First-principles data

With r²SCAN, we obtain for ordered LuSe0.75S0.25 (space group Pm-3m, no. 221) a unit-cell parameter a of 5.548 Å. With r²SCAN, we obtain for Nb5WMn4 (space group P4/mmm, no. 123) a unit-cell parameter a of 3.090 Å, a c-axis length of 15.50 Å, a ρ of 9.743 g/cm3, a mean nearest-neighbour (NN) spacing of 2.669 Å and a shortest nearest-neighbor distance of 2.654 Å. Calculations on an In dopant on a Pd site (In(Pd)) in SrPdZnGe2 (space group I-4m2, no. 119) (1 out of 5) with r²SCAN yield a unit-cell parameter a of 4.332 Å, a c-axis length of 10.80 Å, an average bond length at the dopant site (4 nearest neighbors) of 2.713 Å and a relative change in volume per atom of 2.549 %. Calculations on a Pd dopant on a Ni site (Pd(Ni)) (site 2 of 2) in Ni6InSn (space group P-6m2, no. 187) (1 out of 18) with r²SCAN yield a unit-cell parameter a of 5.286 Å, a c-axis length of 4.215 Å, an average bond length at the dopant site (12 nearest neighbors) of 2.657 Å and a relative change in volume per atom of 1.696 %. With r²SCAN, we obtain for a Bi dopant on a vanadium site (Bi(V)) in CV2 (space group P-3m1, no. 164) (5.56% Bi-doped) a unit-cell parameter a of 2.901 Å, a c-axis length of 4.609 Å, an average bond length at the dopant site (3 nearest neighbors) of 2.381 Å and a relative change in volume per atom of 4.126 %. With r²SCAN, we obtain for a N dopant on a C site (N(C)) in Sc3C2 (space group P-3m1, no. 164) (1 out of 14) a unit-cell parameter a of 3.350 Å, a c-axis length of 8.436 Å, an average bond length at the dopant site (6 nearest neighbors) of 2.295 Å and a relative change in volume per atom of -1.523 %. With r²SCAN, we obtain for a Co dopant on a Ge site (Co(Ge)) in spinel nickel germanate (1 out of 8) (remark: doubtful: the run may have ended in a false, metastable or unconverged electronic or spin state) a unit-cell parameter a of 8.216 Å, an average bond length at the dopant site (4 nearest neighbors) of 1.910 Å and a relative change in volume per atom of -0.217 %. With r²SCAN, we obtain for a Sn dopant on an In site (Sn(In)) in Ba3InO (space group R-3m, no. 166) (1 out of 7) a unit-cell parameter a of 7.776 Å, a c-axis length of 9.530 Å, an average bond length at the dopant site (12 nearest neighbors) of 3.868 Å and a relative change in volume per atom of -0.225 %. Calculations on Y3Rh8Ga (space group Cm) with GGA-PBEsol yield a unit-cell parameter a of 9.041 Å, a b-axis lattice constant of 5.220 Å and a c-axis length of 9.023 Å. With GGA-PBEsol, we obtain for an Au dopant on a Zn site (Au(Zn)) (site 1 of 2) in InZnBr3 (space group P1, no. 1) (1 out of 6) a unit-cell parameter a of 6.327 Å, a b-axis lattice constant of 6.661 Å, a c-axis length of 8.389 Å, an average bond length at the dopant site (4 nearest neighbors) of 2.966 Å and a relative change in volume per atom of -3.131 %. Calculations on an In dopant on a Ga site (In(Ga)) (site 2 of 3) in U2RuGa8 (space group P4/mmm, no. 123) (6.25% In-doped) with GGA-PBEsol (remark: not the ground state) yield a unit-cell parameter a of 4.295 Å, a c-axis length of 10.82 Å, an average bond length at the dopant site (12 nearest neighbors) of 3.019 Å and a relative change in volume per atom of 1.690 %. With r2SCAN+rVV10, we obtain for Ge8SSe6Te (space group Pm, no. 6) a unit-cell parameter a of 9.042 Å, a b-axis lattice constant of 3.833 Å and a c-axis length of 11.04 Å. With GGA-PBEsol, we obtain for a (10-10) slab of MgLaCu2 (roughly 8 angstroms thick) a unit-cell parameter a of 4.571 Å, a b-axis lattice constant of 8.822 Å, a mean nearest-neighbour (NN) spacing of 2.612 Å and a thickness between the outermost atoms of 6.268 Å. With r²SCAN, we obtain for PdAu6Sn (space group P-6m2, no. 187) a unit-cell parameter a of 5.821 Å and a c-axis length of 4.845 Å. Calculations on a Sn dopant on a Ga site (Sn(Ga)) (site 2 of 4) in Ga4Al2AsSb5 (space group P1, no. 1) (1 out of 12) with r²SCAN yield a unit-cell parameter a of 4.358 Å, a b-axis lattice constant of 8.591 Å, a c-axis length of 9.621 Å, an average bond length at the dopant site (4 nearest neighbors) of 2.801 Å and a relative change in volume per atom of 1.737 %. With r²SCAN, we obtain for a Nb dopant on an In site (Nb(In)) in indium arsenide (6.25% Nb-doped) a unit-cell parameter a of 6.102 Å, an average bond length at the dopant site (4 nearest neighbors) of 2.565 Å and a relative change in volume per atom of -0.302 %. With r²SCAN, we obtain for Ag substituting for Mn in a sheet of Ca2MnI6 (1 in 4) a unit-cell parameter a of 7.628 Å, a thickness between the outermost atoms of 3.496 Å, an average bond length at the dopant site (6 nearest neighbors) of 2.999 Å and a change in the in-plane area per atom of 0.071 %. With r²SCAN, we obtain for a Sn dopant on an In site (Sn(In)) in Sr8MgIn2 (space group Immm, no. 71) (1 out of 6) a unit-cell parameter a of 5.723 Å, a b-axis lattice constant of 9.719 Å, a c-axis length of 16.50 Å, an average bond length at the dopant site (10 nearest neighbors) of 3.673 Å and a relative change in volume per atom of -0.479 %. Calculations on Ni substituting for Pt in PtCuAl (space group P-3m1) (1 in 12) with r²SCAN yield a unit-cell parameter a of 4.234 Å, a c-axis length of 5.221 Å, an average bond length at the dopant site (14 nearest neighbors) of 2.764 Å and a relative change in volume per atom of -0.881 %. Calculations on an Ag dopant on a Cu site (Ag(Cu)) in RbK3Cu2As2 (space group Pm, no. 6) (1 out of 8) with r²SCAN yield a unit-cell parameter a of 6.202 Å, a b-axis lattice constant of 5.923 Å, a c-axis length of 6.539 Å, an average bond length at the dopant site (2 nearest neighbors) of 2.507 Å and a relative change in volume per atom of 0.911 %. With r²SCAN, we obtain for substitutional Li (Li(Au)) in gold (1 out of 27) a unit-cell parameter a of 4.111 Å, an average bond length at the dopant site (12 nearest neighbors) of 2.865 Å and a relative change in volume per atom of -0.867 %. Calculations on a Te dopant on a Mg site (Te(Mg)) in spinel magnesium orthogermanate (1 out of 16) with HSE06 yield a unit-cell parameter a of 8.352 Å, an average bond length at the dopant site (6 nearest neighbors) of 2.295 Å and a relative change in volume per atom of 3.801 %. With r²SCAN, we obtain for a Hf dopant on a Ta site (Hf(Ta)) (site 1 of 2) in Ta4Cr3C7 (space group R3, no. 146) (1 out of 8) a unit-cell parameter a of 8.208 Å, a c-axis length of 7.583 Å, an average bond length at the dopant site (6 nearest neighbors) of 2.239 Å and a relative change in volume per atom of 0.903 %. With HSE06, we obtain for MgCd2Se3 (space group P-3m1, no. 164) a unit-cell parameter a of 3.972 Å, a c-axis length of 9.731 Å, a ρ of 6.071 g/cm3, a mean nearest-neighbour (NN) spacing of 2.794 Å and a shortest nearest-neighbor distance of 2.757 Å.